amorphous Ti30Si45O25, melt-quenched
functional: r2SCAN on PBEsol geometries
remark: its elements have begun to separate, so it may depend on the cell's size; a learned potential made the glass
electronic DOS N(εF) per atom: 0.40 states/(eV atom)

Al3Ru2 in I4/mmm, tetragonal, ruthenium atoms randomly occupying aluminum lattice sites, 6.0 per 100 lattice sites, or 10% of the Al sites, begun with parallel moments
functional: r2SCAN on PBEsol geometries
remark: this functional tends to overestimate metals' moments
g(EF), electronic density of states per atom at the Fermi level: 0.38 states/(eV atom)

RhAl in Pm-3m, randomly placed F atoms on Rh sites, 11.8 per 100 lattice sites, or 24% of the Rh sites
functional: PBEsol
remark: the lattice partly rebuilt itself on relaxing
g(EF), electronic density of states per atom at the Fermi level: 0.24 states/(eV atom)

IrAl3 in P6_3/mmc, hexagonal, freestanding nanowire (growth direction [2-1-10], diameter 0.43 nm), 4 atoms per repeat, as Al3Ir
functional: RPBE on rescaled r2SCAN geometries
remark: run without spin, though it may be magnetic
g(EF), electronic density of states per atom at the Fermi level: 0.766 states/(eV atom)